compound, symmetry, system, functional, remark, result
β-ZrF4(100) with one added ZrF4 unit, -, "reaction Zr* + 4 F* + HBr(g) → ZrF3Br(g) + HF(g) at the added Zr atom (originally bonded to 6 F), 1.54 nm² cell", rev-vdW-DF2//r2SCAN+rVV10, r2SCAN+rVV10 missed its lab check on which materials etch, overall reaction energy per atom removed 1.57 eV
gas-phase reaction between Hf(N(CH3)2)4 and Al(CH3)3 that forms Hf(N(CH3)2)3(CH3) and Al(N(CH3)2)(CH3)2, -, -, ωB97X-D3(BJ), -, distance between the Hf and N atoms of the reacting bond in the first reactant 2.05 Å; Mayer bond order (MBO) of the reactive Hf–N bond in the first reactant 1.04; atomic charge of Hf in the first reactant from Hirshfeld population analysis 0.70 e; R_Al–C (reacting bond in reactant 2) 1.96 Å; Mayer's bond order for the reacting aluminum-carbon bond in the second-listed reactant 1.05; q_Hirshfeld(Al) in reactant 2 0.59 e
amorphous Ta2O5 with a surface OH concentration of 4.7 per nm², -, "reaction O-Zr(NMe2)3* + H2O → O-Zr(NMe2)2(OH)* + HNMe2 (co-reactant's ligand exchange; following O-H* + Zr(NMe2)4 → O-Zr(NMe2)3* + HNMe2; the grafted Zr is bonded to two O and one OH of the surface), A = 1.27 nm² per surface cell", transition-state theory on RPBE//r2SCAN+rVV10, r2SCAN+rVV10 missed its lab check on barriers; a higher saddle may lie on the way; one patch of a glass that a learned potential made; the reference surface relaxed to a lower form; the starting fragment isn't quite the equation's, "log₁₀ of the first-order rate constant for reaction from the adsorbed state, in s⁻¹, at 300 °C 4.1; log₁₀ of the first-order rate constant for reaction from the adsorbed state, in s⁻¹, at 400 °C 5.3"
reaction WH2(C5H5)2 + SiCl4 → WHCl(C5H5)2 + SiHCl3 in the gas phase, -, -, ωB97X-D3(BJ), -, distance between the W and H atoms of the reacting bond in the first reactant 1.70 Å; Mayer bond order (MBO) of the reactive W–H bond in the first reactant 0.90; atomic charge of W in the first reactant from Hirshfeld population analysis 0.17 e; R_Si–Cl (reacting bond in reactant 2) 2.02 Å; Mayer's bond order for the reacting silicon-chlorine bond in the second-listed reactant 1.25; q_Hirshfeld(Si) in reactant 2 0.34 e
T-phase (P42/nmc) Hf0.5Zr0.5O2 (100) film with 8 layers of metal ions and vacuum on both sides, -, "bare 1×2 slab, Hf and Zr on alternating cation planes, indices based on a 3.6 × 3.6 × 5.2 Å unit cell", one-shot HSE06 on r2SCAN+rVV10 orbitals and geometries, not checked against measurements; it may have no barrier to the lower form; only metastable; the k-mesh can miss a band edge, ionisation energy I measured to the upper of the slab's two vacuum levels 6.85 eV; IP (surface with the lower vacuum level) 6.48 eV; electron affinity (EA) at the higher-vacuum-level face 2.15 eV; χ (surface with lower E_vac) 1.78 eV; computed bandgap (counting any surface states) 4.70 eV
AlN (P63mc) with O on 6.25% of the N sites (3.0×10²¹ cm⁻³), -, "periodic array of neutral dopants, at the undoped r2SCAN lattice, no spin-orbit coupling", LAK on r2SCAN geometries, the same calculation in HSE06 missed its lab check; the sampled k-points may miss some valleys, "blue shift of the absorption edge of the undoped host at the same electron concentration in jellium 1.005 eV; electron optical effective mass (undoped host, same electron concentration, jellium background) 0.550 m_0; bare plasma frequency ω_p of the dopant-free host with equally many electrons in jellium 2.74 eV"
CH3O adsorbed on Ru(0001) already carrying 2.9 PF3 adsorbates per square nanometre, -, in-plane cell area 1.02 nm², rev-vdW-DF2, -, shortest O–Ru bond length between adsorbate and surface 2.16 Å; carbon–hydrogen bond length in the adsorbate 1.10 Å; carbon–oxygen bond length in the adsorbate 1.44 Å
Ir(111)-(2×2) with 0.25 ML of O in fcc sites, -, "Mo atom (in Cl4Mo; bonded to 4 Cl, and to O and 2 Ir of the surface) of reacted MoCl5 (split into Cl4Mo (on Ir and O) and Cl (on Ir)), adsorbate coverage of 0.98 per nm²", r2SCAN+rVV10, other products may be lower, shortest Mo-Cl bond distance 2.31 Å; length of the longest molybdenum–chlorine bond 2.81 Å; distance from adsorbate Mo to the bonded surface O atom 1.75 Å; closest Mo–Ir contact distance to the surface 2.53 Å; longest Mo–Ir bond length to the surface 2.94 Å; Δz above the uppermost heavy atom of the adsorbate-free surface 1.0 Å
zinc blende SiGe, F-43m, "P_Ge–V_Si complex, ordered alloy, total magnetic moment 2 μB for q = -1 and 1 μB for q = -2", DD-r2SCAN, the spin is unsure, (-1/-2) charge transition level above the VBM 0.86 eV; (-1/-2) charge transition level below the CBM 0.24 eV
adsorbate-free Pd (111) facet, -, "surface Pd atom (bonded to H and 9 Pd; level with the adsorbate-free surface's top heavy atom; one of 3 alike) beside adsorbed atomic H, adsorbate coverage of 0.95 per nm²", r2SCAN ΔSCF on r2SCAN+rVV10 geometries, -, Pd 3d5/2 core-level binding energy relative to E_F (calibrated against one experimental peak) 335.06 eV; Pd 3d5/2 binding energy shift relative to the substrate peak -0.02 eV; Pd 3d5/2 initial-state shift vs. the substrate line -0.30 eV; final-state relaxation term in BE(Pd 3d5/2) − BE(substrate Pd 3d5/2) 0.28 eV
a-InGaZnO (In:Ga:Zn = 1:4:1), -, "Zn atom (neighbours O at 1.94, 2.01 and 2.03 Å; H at 1.62 Å; nearest metal Ga at 2.92 Å; 1.57 Å from the defect) at an O vacancy holding one H (charge +1; as H on metal; the missing O was bonded to 2 Ga and 1 Zn; nearest metals Zn at 1.6 Å, Ga at 1.7 Å, Ga at 3.1 Å, Ga at 3.1 Å and Ga at 3.3 Å)", DFT-r2SCAN, such values missed their lab check; a learned potential made the glass, ⁶⁷Zn NMR quadrupolar coupling parameter C_Q 19.5 MHz; quadrupolar asymmetry parameter η_Q 0.41
ferroelectric orthorhombic HfO2, -, "Si_Hf–Ti_Hf complex, charge +1, spin 1/2, about C1 symmetry, nucleus: O with 1 Si at 1.83 Å and 2 Hf at 2.47 to 2.58 Å, with the most spin", DFT-HSE06, "a lower, rearranged state exists; the electron may be partly the host's own", l = 1 component of the spin population in the atom's PAW sphere 0.617 electrons
"hexagonal La2O3(0001), originally bare, with an adsorbed HBr density of 3.3 nm⁻²", -, "removal of one surface atom as H2O(g), surface area of 1.20 nm² per cell", r2SCAN+rVV10, "not checked against measurements; a rebuilt layer, which a real surface needn't reach; an upper bound", "minimum removal energy over the sites sampled, any ligands coming from the surface 2.76 eV"
amorphous In-Ga-Zn oxide (In:Ga:Zn = 4:1:1), -, "O atom (bonded to 2 In and 1 Ga at 1.85 to 2.16 Å), defect-free, quenched sample 6", DFT-r2SCAN, such values missed their lab check; a learned potential made the glass, ¹⁷O NMR quadrupolar coupling parameter C_Q 4.94 MHz; quadrupolar asymmetry parameter η_Q 0.54
one Br atom on unsupported pristine monolayer MoS2 in the 1H phase, -, position: landing site, r2SCAN+rVV10, -, highest harmonic wavenumber of the guest with the sheet frozen 102 1/cm
alpha-quartz SiO2, -, "Mg_Si–S_O complex, charge -1, spin 1/2, about C1 symmetry, nucleus: Mg with 3 O at 1.83 to 1.89 Å and 1 S at 2.53 Å, part of the defect, 2.53 Å from the atom with the most spin", DFT-HSE06, the isotropic part lacks core polarization, principal value of A(²⁵Mg) with the lowest magnitude 1.05 MHz; ²⁵Mg A-tensor eigenvalue ranked second by absolute value 1.35 MHz; largest-magnitude principal value of the ²⁵Mg hyperfine tensor 1.44 MHz